Computed values

Ba3Ta2CrO9 (space group P-3m1, no. 164), uniaxially strained by +1% along [0001] / r2SCAN meta-GGA / net magnetization: 0.13 μB per atom
Ti6CoPt (space group I4/mmm, no. 139), (001)-plane biaxial strain: +2%, cell clamped out of plane / r2SCAN meta-GGA (remark: doubtful: the average over energy may be far from the value at the Fermi level itself, and can even change the other way) / electronic DOS in a window of about ±0.2 eV centered on the Fermi energy: 1.224 states/eV per atom
Ru2NiAl (space group P4/mmm) / PET-OMat-S (machine-learned potential) / formation enthalpy: -0.21 eV per atom
ZnPbH6 (space group R-3m, no. 166) / r2SCAN meta-GGA / electronic DOS in a window of about ±0.2 eV centered on the Fermi energy: 0.179 states/eV per atom
Pt5Al3 (space group Cmmm) / MACE-MPA-0 (machine-learned potential) (remark: without LO-TO splitting) / highest Γ-point phonon frequency: 360 1/cm
Ta4CoP (space group P4/mcc, no. 124) / r2SCAN meta-GGA / mass per unit volume: 14.55 g/cm³ / average nearest-neighbor distance: 2.538 Å / a-axis lattice constant: 6.112 Å / lattice parameter c: 4.971 Å / Ta-site bond length averaged over the 15 nearest neighbours: 2.982 Å
V12GeAs3 (space group Fm-3, no. 202) / r2SCAN meta-GGA / formation enthalpy: -0.49 eV per atom
PbI2, sheet, -1% biaxial strain in its plane / HSE06@PBE / IP: 6.82 eV
Na2SnI4 (space group Cmmm, no. 65) / DFT-LDA / calculated Eg (direct): 2.329 eV
Pb4CGe3 (space group P3m1, no. 156) / DFT (PBEsol) / electronic DOS in a window of about ±0.2 eV centered on the Fermi energy: 0.349 states/eV per atom
Pd2Se3 (space group R-3m, no. 166), P = 2 GPa / rVV10 / electronic DOS in a window of about ±0.2 eV centered on the Fermi energy: 0.568 states/eV per atom
Pb2SnSSe2 (space group Imm2, no. 44) / r2SCAN meta-GGA / cell volume per atom: 27.9 Å³ per atom